r2SCAN+rVV10 run on ScNiAlO4 (Imma), neutral vacant oxygen site (VO) (4-fold site), relative to the pure elements, supercell of 28 atoms (remark: not the ground state) finished: defect formation enthalpy ΔHf = 6.55 eV
DFT-r2SCAN run on Hf3Zr2C5 (I4/mmm), neutral hydrogen interstitial defect (H_{i}), relative to the pure elements, supercell of 50 atoms finished: defect formation enthalpy ΔHf = 0.73 eV
r2SCAN+rVV10 run on CsNa2H3 (Immm), substitutional lithium impurity at the sodium site (LiNa), 1/18 substitution finished: substitution energy = -0.16 eV
MACE-MPA-0 (machine-learned potential) run on CsInVCl6 (P312) (remark: not the ground state) finished: incompressibility = 14 GPa
HSE12s run on Ba3Au2In7 (C2/m), neutral vacant barium site (VBa) (16-fold site), 36-atom supercell finished: density of states N(E) averaged over approximately EF ± 0.4 eV = 0.423 states/eV per atom
r2SCAN+D3(BJ) run on Mg2HgZn5S8 (P3m1), Sb substituting for S (site 3 of 8), 1 in 24 (remark: doubtful: the moment doesn't fit the electron count, so bands are partly filled on this k-mesh) finished: net μ_spin per cell = 0.765 μB, maximum site-projected spin moment = 0.204 μB
DFT-PBEsol run on Li2TeF6 (P-31m), (11-20) surface, thickness t = 10.1 Å finished: electron affinity χ = 3.07 eV
DFT-r2SCAN run on ZrAg4, film with its surfaces parallel to the (110) planes, roughly 14 Å in thickness, a {210} face of the cubic parent, outermost silver substituted with gold finished: electron work function = 4.79 eV